DFT results

| Compound | Space group | Case | Functional | Remark | E_vac − E_VBM [eV] |
|---|---|---|---|---|---|
| rhombohedral ScSbSeTe2 | R3m | atomically thin sheet, 1 layer | rev-vdW-DF2 | doubtful | 5.84 |